[PBEsol ΔSCF on r2SCAN geometries] alpha-Al2O3 (R-3c), As_Al defect, charge +2, atom: Al with 6 O at 1.81 to 2.06 Å, 2.7 Å from the defect (remark: such values missed their lab check, which had only other elements): Al 2p binding energy shift with respect to the pristine bulk = 1.07 eV
[HSE06 ΔSCF on r2SCAN geometries] wurtzite AlN (P63mc), Ge on Al's site, charge +1, atom: Al with 4 N at 1.87 to 1.92 Å, 3.1 Å from the defect (remark: such values missed their lab check, which had only other elements): Al 2p binding energy shift with respect to the pristine bulk = 0.57 eV